Calculated properties

transition-state theory on r2SCAN+rVV10 run on amorphous Al2SiO5, one N2 molecule, at one cell's bottleneck, in a ring of 3 Al, 3 Si and 6 O atoms, centred 1.95 Å from the nearest atom of the undisturbed glass, closest contact N to O 2.25 Å (remark: not checked against measurements; a learned potential made the glass; bonds of the glass change; the top is approximate, as no saddle converged; uncertain by an order of magnitude or more; a real film may be far more permeable) finished: common logarithm of that cell's permeation coefficient in mol/(m s Pa) for a dilute gas at 25 °C = -65.9, common logarithm of that cell's permeation coefficient in mol/(m s Pa) for a dilute gas at 200 °C = -47.4, common logarithm of that cell's permeation coefficient in mol/(m s Pa) for a dilute gas at 400 °C = -37.9, common logarithm of that cell's permeation coefficient in mol/(m s Pa) for a dilute gas at 900 °C = -28.3